Calculated properties

The B_Si–Oᵢ pair in 4H-SiC (4H polytype, charge 0, C1 but nearly Cs symmetry, local vibrational mode: the 3rd highest of 3) was studied in PBEsol at r²SCAN's lattice (remark: may lie within the host's longitudinal optical band), where its harmonic frequency ω equals 986 cm^-1.

wurtzite ZnO doped with 8.33% Be on the cation sites ((0001) film at +2% biaxial strain, one quasi-random Zn44Be4O48 cell, uniform polarization reversal through the layered hexagonal structure) was studied in r2SCAN (remark: the same calculation in r2SCAN+rVV10 missed its lab check; real films switch at far lower fields), where its ideal coercive field from the steepest point of the switching energy profile, forward equals 21.8 MV/cm and its Ec (intrinsic, max. path slope, backward) equals 21.7 MV/cm.

Within r²SCAN+rVV10//rev-vdW-DF2, the reaction AlH3(N(CH3)3)* → AlH3* + N(CH3)3* on Al-terminated γ-TiAl(110) precovered with 7.3 Br per nm² (1.37 nm² cell) (remark: the same calculation in rev-vdW-DF2 missed its lab check on clean surfaces' barriers; the layer has a lower arrangement that the search missed; the barrier may be too high, as the path starts above the reactants' lowest state; the saddle has no imaginary mode on a rigid slab; the surface itself rearranges; counts from the reactant's rearranged layer; the top may be too high, as its layer is in a higher form than the reactant's; may include a further rebuilding of the surface; any barrier to entering the layer is left out; the slab's lower magnetic state isn't used) is found to have a transition-state level on the energy profile, with the gas-phase reactant as zero of -1.00 eV.

an ordinary Si-Si bond with an additional nitrogen atom close to the interface between SiO₂ and Si₀.₅Ge₀.₅(001) coherently strained to Si (1.6 Å into the Si0.5Ge0.5 from interface 1) was studied in HSE06 (remark: one site in one model; its rebonding leaves an atom further out short of a bond; not checked against measurements), where its nitrogen binding energy (positive when bound, relative to the free atom) for a charge-conserving reaction at q = 0 equals 5.85 eV and its N binding energy relative to the gas-phase atom (positive when bound, electron chemical potential at the Si₀.₅Ge₀.₅ CBM) equals 6.38 eV.

Within rev-vdW-DF2, SiI₂(CH₃)₂* dissociation into SiI₂CH₃* and CH₃* on Cu(111) (remark: not checked against measurements) is found to have a reaction energy E_rxn, non-interacting separate adsorbates of 1.09 eV.

Within rev-vdW-DF2, the reaction Cu(dmap)2* → Cu(dmap)* + dmap* on Al-terminated θ-CuAl2(001) precovered with 21.9 Cu per nm² (1.83 nm² cell, dmap: 1-dimethylamino-2-propoxide) (remark: this method missed its lab check on clean surfaces' barriers; the layer has a lower arrangement that the search missed; the saddle has no imaginary mode on a rigid slab; the layer rearranges into a lower form than its reference; the layer is metastable; the clean surface was searched harder than the layer; the clean surface's value is doubtful) is found to have a ΔETS relative to the clean surface (gas-phase reference for both) of 0.76 eV.

Within LAK on r²SCAN geometries, an O atom (bonded to 3 In and 1 Ga; 3.52 Å from the defect) at interstitial H (charge -1; as a hydroxyl; nearest metals Ga at 2.5 Å, In at 2.7 Å, In at 2.8 Å, In at 3.0 Å and In at 3.1 Å) in amorphous In-Ga-O with In:Ga = 2:1 (remark: such values missed their lab check; a learned potential made the glass; it may ionize in a larger cell; metals trap two of the electrons, and in HSE06 such forms are almost never as stable as charge +1; includes a lasting rearrangement of the glass) is found to have a ¹⁷O quadrupolar coupling constant C_Q of -3.15 MHz.

Within rev-vdW-DF2, a HfSSe (S-Hf-Se from the bottom) on HfS₂ bilayer sliding from AbC AbC to AbC BcA stacking (sites lettered from the bottom, anions in capitals, strained to a common lattice) (remark: not checked against measurements) is found to have a unit cell length a of 3.645 Å, a change in the electrostatic potential step (top vacuum minus bottom vacuum) of -5.2 mV and a 2D switchable OOP polarization (half the absolute change in dipole moment per area) of 0.023 pC/m.

One impact of a neutral 50 eV Ar atom on initially clean buckled-dimer Si(100)-p(2×2) with 13.5 F atoms added per nm² (incident at 30° from the normal, on a line that passes 1.53 Å from F 1.0 Å above the top and 1.74 Å from F 0.9 Å above the top, slab at 0 K, depths below the host's highest atom, negative above it) was studied in r²SCAN molecular dynamics (remark: one trajectory, not a mean), where its projectile kinetic energy at 27 fs equals 35.85 eV, its projectile kinetic energy at 32.3 fs equals 21.72 eV, its projectile kinetic energy at 36.2 fs equals 11.30 eV, its projectile kinetic energy at 74.3 fs equals 1.68 eV, its projectile kinetic energy at 226.9 fs equals 0.63 eV and its projectile kinetic energy at 319.3 fs equals 0.91 eV.

FE Hf₀.₅Zr₀.₅O₂(111) (Pca2_1) between (111)-oriented platinum plates with no voltage across them (6 cation planes thick, ordered alloy, fcc Pt strained to fit the film, abrupt single-domain model, polarization counted from cubic fluorite, with 1 O removed for each outermost cation at its top interface, at the top electrode) was studied in LDA on r²SCAN+rVV10 geometries (remark: the same calculation in r2SCAN+rVV10 missed its lab check; an electrode reconstructed; includes any change in the interface's bonding), where its change in electron Schottky barrier height on polarization reversal (P away from minus toward the electrode) equals 0.38 eV.

vacancy-compensated Na-doped zinc-blende Zn₀.₆₇Mg₀.₃₃O (8.33% of cation sites substituted, 4.17% of O sites vacant) (stress-free, one quasi-random Zn28Mg16Na4O46 cell) was studied in r2SCAN (remark: the same calculation in HSE06 missed its lab check), where its calculated band gap (counting any defect levels) equals 1.6 eV.

An O atom (neighbours Zn at 1.98 Å (which has 4 O), In at 2.15 Å (5 O), In at 2.16 Å (5 O), Zn at 2.20 Å (5 O)) in amorphous In-Zn oxide (In:Zn = 1:1) (defect-free, quenched sample 6, 1 eV broadening, energy scale calibrated to ZnO's measured peak) was studied in LAK with a full core hole on r²SCAN geometries (remark: not checked against measurements; a learned potential made the glass), where its O K-edge absorption intensity at the top of peak 1 of 2 (as a cross section) equals 0.67 Mb and its X-ray absorption cross-section σ at the 2nd of 2 O K-edge peaks equals 0.99 Mb.